| crystal | case | theory | remark | core-level Br 3d5/2 binding-energy shift (relative to Br bonded to Si in gaseous SiBr4) [eV] | initial-state part of the Br 3d5/2 shift (relative to Br bonded to Si in gaseous SiBr4) [eV] | final-state (screening) part of the Br 3d5/2 shift (relative to Br bonded to Si in gaseous SiBr4) [eV] |
|---|---|---|---|---|---|---|
| Al2O3 (amorphous, 7.2 surface OH per nm²) | Br atom (bonded to Si; Br-Si 2.40 Å; one of 2 alike) of intact adsorbed SiBr4, adsorbed at a surface density of 0.90 × 10¹⁴ per cm² | r2SCAN ΔSCF on r2SCAN+rVV10 geometries | not checked against measurements; one small patch, and a learned potential made the glass; the surface is metastable, as it has a lower form; at best metastable, as a reacted form is lower | -2.66 | -1.82 | -0.84 |